Formula	Case	Functional	Remark	Isotropic part of the 139La hyperfine tensor at the atom with the largest spin, charge state -1 [MHz]
V_O defect in the interface region of a-La2O3 on a-HfO2	at a depth of 5.7 Å in amorphous La2O3 from interface 1, 4-fold coordinated by La	hybrid DFT (HSE06)	one site in one model; this method missed its lab check	285.2